At the DFT (PBEsol) level, L11 NiCu shows an electronic density of states near the Fermi level (within about 0.2 eV) of 0.905 states/eV per atom, a mean Fermi velocity ⟨v_F⟩ of 3.327 10⁵ m/s and a maximum local spin moment of 0.000 μB. According to DFT (r2SCAN), a (101) thin film of CaFe2P2 (~7 Å thick, outermost P replaced by Sb) has a total magnetic moment per atom of 0.92 μ_B/atom.